Simulation summary

compound & space group & system & theory & remark & result \\
\hline
GaIn$_{3}$S$_{2}$Se$_{2}$ & P3m1 & ε$_{biax}$ = +3% in the (0001) plane, all other strains zero & PBE+D3(BJ) & - & mean distance to the nearest neighbour 2.585 Å; shortest distance from S to its first shell of neighbours 2.479 Å; longest distance from S to its first shell of neighbours 2.565 Å \\
AlN$_{3}$Sc$_{2}$ & Immm & ε$_{biax}$ = +3% in the (001) plane, all other strains zero & r²SCAN & - & mean distance to the nearest neighbour 2.167 Å; shortest distance from N to its first shell of neighbours 2.131 Å; longest distance from N to its first shell of neighbours 2.292 Å \\
Ge$_{3}$N$_{8}$Si$_{2}$Sn & Pm & under +3% shear between [010] and [001] & GGA-PBE & - & mean distance to the nearest neighbour 1.808 Å; shortest distance from Sn to its first shell of neighbours 1.970 Å; longest distance from Sn to its first shell of neighbours 2.029 Å \\
Ba$_{2}$O$_{6}$SnTi & P4/mmm & ε$_{biax}$ = +4.5% in the (001) plane, all other strains zero & GGA-PBE & - & mean distance to the nearest neighbour 2.248 Å; shortest distance from Ba to its first shell of neighbours 2.922 Å; longest distance from Ba to its first shell of neighbours 3.044 Å \\
RuSi$_{2}$ & Fm$\bar{3}$m & in the unit cell of NiSi$_{2}$ & GGA-PBE & - & mean distance to the nearest neighbour 2.357 Å; mean distance from the Ru site to its 8 nearest neighbours 2.357 Å \\
MoSe$_{4}$Ta & Cm & ε$_{biax}$ = +2% in the (100) plane, all other strains zero & PBE+D3(BJ) & - & mean distance to the nearest neighbour 2.566 Å; shortest distance from Se to its first shell of neighbours 2.559 Å; longest distance from Se to its first shell of neighbours 2.595 Å \\
Hf2Ti2CN3 & Pmm2 & +5.4% shear strain between [010] and [001] & GGA-PBE & - & mean distance to the nearest neighbour 2.185 Å; shortest distance from N to its first shell of neighbours 2.135 Å; longest distance from N to its first shell of neighbours 2.292 Å \\
chalcopyrite CGSe & I$\bar{4}$2d & ε$_{biax}$ = +1.5% in the (001) plane, all other strains zero & LDA & - & mean distance to the nearest neighbour 2.398 Å; shortest distance from Se to its first shell of neighbours 2.383 Å; longest distance from Se to its first shell of neighbours 2.442 Å \\
Fe2PtPdNi2 & P2/m & +2.25% shear strain between [001] and [010] & GGA-PBE & - & mean distance to the nearest neighbour 2.511 Å; shortest distance from Pt to its first shell of neighbours 2.648 Å; longest distance from Pt to its first shell of neighbours 2.698 Å \\
Rb2VNbO6 & Fm-3m & on the lattice of Rb2TaNbO6 & r²SCAN & - & mean distance to the nearest neighbour 2.159 Å; mean distance from the V site to its 6 nearest neighbours 1.972 Å \\
BrPV & - & two-dimensional crystal, ε$_{biax}$ = +1% in plane & GGA-PBEsol & - & mean distance to the nearest neighbour 2.419 Å; height between the outermost atoms 3.093 Å; shortest distance from P to its first shell of neighbours 2.339 Å; longest distance from P to its first shell of neighbours 2.339 Å \\
YScN2 & P4/mmm & +1.6% uniaxial strain along [110], other dimensions held & GGA-PBE & - & mean distance to the nearest neighbour 2.360 Å; shortest distance from Sc to its first shell of neighbours 2.360 Å; longest distance from Sc to its first shell of neighbours 2.405 Å \\
Ni3Cu3Sn2 & Pmm2 & +1.5% shear strain between [010] and [001] & GGA-PBE & - & mean distance to the nearest neighbour 2.608 Å; shortest distance from Cu to its first shell of neighbours 2.536 Å; longest distance from Cu to its first shell of neighbours 2.921 Å \\
Ru2Ir2Co & R3m & +4.5% uniaxial strain along [0001], other dimensions held & GGA-PBEsol & - & mean distance to the nearest neighbour 2.650 Å; shortest distance from Co to its first shell of neighbours 2.631 Å; longest distance from Co to its first shell of neighbours 2.695 Å \\
Ge$_{2}$HfO$_{8}$Si & Cmmm & uniaxial ε_[010] = +3.6%, ε$_{⊥}$ = 0 & GGA-PBEsol & - & mean distance to the nearest neighbour 1.871 Å; shortest distance from Hf to its first shell of neighbours 2.035 Å; longest distance from Hf to its first shell of neighbours 2.112 Å \\
GeO$_{6}$Si$_{2}$ & C2 & ε$_{biax}$ = +2.4% in the (001) plane, all other strains zero & GGA-PBEsol & - & mean distance to the nearest neighbour 1.636 Å; shortest distance from Ge to its first shell of neighbours 1.741 Å; longest distance from Ge to its first shell of neighbours 1.742 Å \\
SrInGe & Pnma & +3% uniaxial strain along [100], other dimensions held & GGA-PBEsol & - & mean distance to the nearest neighbour 2.970 Å; shortest distance from Sr to its first shell of neighbours 3.275 Å; longest distance from Sr to its first shell of neighbours 3.778 Å \\
chalcopyrite zinc tin diphosphide & - & ε$_{biax}$ = +2.4% in the (100) plane, all other strains zero & GGA-PBEsol & - & mean distance to the nearest neighbour 2.442 Å; shortest distance from Sn to its first shell of neighbours 2.552 Å; longest distance from Sn to its first shell of neighbours 2.553 Å \\
C$_{5}$Hf$_{2}$Ta$_{3}$ & R$\bar{3}$m & ε$_{biax}$ = +2% in the (0001) plane, all other strains zero & GGA-PBEsol & - & mean distance to the nearest neighbour 2.269 Å; shortest distance from Ta to its first shell of neighbours 2.255 Å; longest distance from Ta to its first shell of neighbours 2.262 Å \\
AuScSTe & R3m & on the lattice of AuAlSTe & PBE+D3(BJ) & - & mean distance to the nearest neighbour 2.505 Å; mean distance from the Sc site to its first shell of neighbours 2.385 Å \\
K$_{2}$NbO$_{6}$Ta & Pmm2 & under +3.6% shear between [001] and [100] & GGA-PBE & doubtful: the cells may differ in a second way, such as a distortion that only some of them made, so their differences needn't come from the stated change & mean distance to the nearest neighbour 2.102 Å; shortest distance from Nb to its first shell of neighbours 1.859 Å; longest distance from Nb to its first shell of neighbours 2.252 Å \\
CoO2 & - & sheet, +0.8% uniaxial strain in its plane, at right angles to a shortest lattice vector & GGA-PBEsol & - & mean distance to the nearest neighbour 1.861 Å; height between the outermost atoms 1.860 Å; shortest distance from O to its first shell of neighbours 1.861 Å; longest distance from O to its first shell of neighbours 1.867 Å; transverse strain in the plane -0.269 % \\
MnCd3 & P4/mmm & +2.25% shear strain between [100] and [001] & GGA-PBE & - & mean distance to the nearest neighbour 2.965 Å; shortest distance from Mn to its first shell of neighbours 2.965 Å; longest distance from Mn to its first shell of neighbours 3.139 Å \\
C$_{4}$NbTa$_{2}$Ti & R3m & ε$_{biax}$ = +2% in the (0001) plane, all other strains zero & GGA-PBEsol & - & mean distance to the nearest neighbour 2.227 Å; shortest distance from Nb to its first shell of neighbours 2.237 Å; longest distance from Nb to its first shell of neighbours 2.256 Å \\